DD-r2SCAN run on m-ZrO2, Cu substituting for Zr (CuZr), μ_tot(q = 0) = 1 μB, μ_tot(q = -1) = 0 μB (remark: the spin is unsure; a lower electronic state was found; such barriers missed their lab check, and real ones can be far lower) finished: Marcus barrier for electron capture in charge state 0 = 1.72 eV
ωB97M-V//ωB97X-D3(BJ) run on gas-phase dissociative electron attachment e⁻ + Pt(CO)2(NCMe) → Pt(CO)2⁻ + MeCN, NCMe: acetonitrile (remark: not checked against measurements) finished: thermochemical threshold at 0 K = -0.40 eV